DFT results

Ba$_2$ZrPbO$_6$ [P4/mmm, tetragonal], Al-on-Zr substitution, substituted fraction x = 1/4 by GGA-PBE → total magnetization of the cell 1 Bohr magnetons, maximum local spin moment 0.112 Bohr magnetons
ZrSn3Se8 [P-3m1], I substituting for Se (next to 3 Sn), 6.25% I by HSE03 (remark: doubtful) → total magnetization of the cell 0.000 Bohr magnetons, maximum local spin moment 0.000 Bohr magnetons
SnSSe [C2, monoclinic], Al-on-Sn substitution (next to 2 S and 4 Se), substituted fraction x = 1/8 by GGA-PBEsol (remark: doubtful) → total magnetization of the cell 0.310 Bohr magnetons, maximum local spin moment 0.045 Bohr magnetons
beta-MgCl2 [P-3m1], Ag substituting for Mg, 1 in 9 by LDA → total magnetization of the cell 1 Bohr magnetons, maximum local spin moment 0.319 Bohr magnetons
Li$_4$AgF$_5$ [C2/m, monoclinic], neutral missing Li atom (6-fold site), supercell of 30 atoms by GGA-PBEsol → total magnetization of the cell 1 Bohr magnetons, maximum local spin moment 0.193 Bohr magnetons
Sr2MnO4 [I4/mmm], neutral Sr vacancy, 28-atom cell by GGA-PBEsol (remark: doubtful: the moment doesn't fit the electron count, so bands are partly filled on this k-mesh) → total magnetization of the cell 0.687 Bohr magnetons, maximum local spin moment 2.369 Bohr magnetons
Na$_2$MnCl$_4$ [Pbam, orthorhombic], neutral missing Na atom, supercell of 28 atoms by AM05 → total magnetization of the cell 19 Bohr magnetons, maximum local spin moment 4.082 Bohr magnetons
Si5GeN8 [Cc], Ga substituting for Si (site 2 of 5), 1 in 10 by mBJ → total magnetization of the cell 1 Bohr magnetons, maximum local spin moment 0.551 Bohr magnetons